Calculated properties

[r2SCAN] double perovskite Ca2CrSbO6, (010) facet, film 11.0 angstroms in thickness: surface energy per unit area = 1.63 J m⁻²
[HSE06] Zr3Ga3Al, (100)-oriented slab, about 10 Å thick, orientation given in the ordered crystal's axes, with germanium in place of the outermost aluminum: calculated electronic band gap = 0.00 eV
[r2SCAN] Hf6ZnGa2 [P-62m, hexagonal], neutral zinc on the gallium site, 27-atom cell, chemical potentials of the pure elements: defect formation enthalpy ΔHf = 0.94 eV
[r2SCAN+D3(BJ)-ATM] NaLuPd6O8 [Pm-3, cubic], neutral vacancy on the palladium sublattice, 32-atom cell, chemical potentials of the pure elements: defect formation enthalpy ΔHf = 1.47 eV
[r2SCAN] La3Mn2N5 [Immm, orthorhombic], (010) facet, film 5.6 angstroms in thickness (remark: not the ground state): DOS within ~0.2 eV of EF = 0.325 states/eV per atom, spin polarization near the Fermi level = 48.41 %, maximum atom-resolved spin moment = 2.947 Bohr magnetons
[SevenNet-l3i5 (machine-learned potential)] Co4PdAl5 [P4/mmm, tetragonal]: volume = 12.2 A^3/atom
[optB88-vdW] Ta3Ru4Al [R-3m, rhombohedral] (remark: doubtful: it includes the strain energy of another functional's geometry): E_f = -0.49 eV atom⁻¹
[HSE12s] CdSn2O2Br2 [C2/m, monoclinic], 2D sheet, 3-layer slab: calculated electronic band gap = 2.85 eV
[PBEsol] MgAg3Ga3 [R-3, rhombohedral], neutral vacancy on the magnesium sublattice, 28-atom supercell: DOS within ~0.4 eV of EF = 0.272 states/eV per atom
[r2SCAN] Ga8As5N3 [I4/mmm]: ρ = 6.456 g cm⁻³, avg. NN distance rNN = 2.403 Å, a-axis lattice constant = 7.078 Å, c-axis length = 10.01 Å, mean nearest-neighbour (NN) distance of nitrogen for a coordination number of 6 = 2.435 Å, mean nearest-neighbour (NN) distance of arsenic for a coordination number of 6 = 2.554 Å
[HSE06@PBE] ordered GaSe0.75S0.25 [Cm, monoclinic], 2D sheet, 1-layer slab: calculated electronic band gap = 2.95 eV
[HSE06] BiAlTe3 [P21/m, monoclinic], (001) facet, film 21.4 angstroms in thickness: EA = 3.80 eV
[PBEsol] TiPd4Al3 [R-3m], (11-20) surface, 4.3 Å film: E_vac − EF = 4.71 eV
[BLYP] W3Si4 [I4/mmm], (100) surface, 4.8 Å film: DOS within ~0.2 eV of EF = 0.662 states/eV per atom
[PBEsol+SOC] monoclinic indium orthovanadate [C2/m, monoclinic], copper atom occupying an indium lattice site (site 1 of 2), sublattice concentration 1/4: net magnetic moment of the simulation cell (spin only) = 1.996 Bohr magnetons, maximum atom-resolved spin moment = 0.850 Bohr magnetons, maximum absolute local orbital moment = 0.090 Bohr magnetons
[r2SCAN+D3(BJ)] wolframite-type ScNbO4 [P2/c], V substituting for Sc, 1 in 4: substitutional energy = 3.52 eV